{"compound": "w-boron nitride", "space_group": "P6_3mc, No. 186", "method": "rVV10", "energy relative to the P63/mmc structure [meV/atom]": 113.5}